Calculated properties

[RPBE ΔSCF on r²SCAN+rVV10 geometries] TaN(100) (cubic, clean, distorted), surface Ta atom (bonded to 5 N, and to O of the adsorbate; 0.5 Å below the adsorbate-free surface's top heavy atom; one of 2 alike) beside reacted acetylacetone (enol) (split into C5H7O (on Ta) and OH (on Ta)), coverage 0.65 per nm² (remark: its lab check passed, but had no case like this; the thin slab distorts; the surface is metastable, as it has a lower form; the slab is probably too thin, so it may be 0.4 eV off; its calibration, in a metal, may not carry over; other products may be lower): Ta 4f7/2 core-level binding energy (CLBE, Fermi-level reference, aligned to one measured peak) = 23.94 eV